Calculated properties

PbSnSe3, sheet, +2.4% uniaxial strain in its plane, at right angles to a shortest lattice vector, other dimensions held by rev-vdW-DF2 (remark: doubtful) → vacuum work function 5.94 eV
fluorite IrO2 (Fm-3m) by DFT (PBE) → enthalpy of formation -0.39 eV/atom [measured: IrO2 (P42/mnm): formation enthalpy = -242 kJ/mol]
TiBiRu2O6 (R3), +3% biaxial strain in the (11-20) plane by vdW-DF-cx → net spin moment 0.08 μB per atom
AgLaSeTe (P21/c) by PBEsol+D3(BJ) → v_t (polycrystal) 1.996 km/s, Debye temperature from elastic wave velocities 227.4 K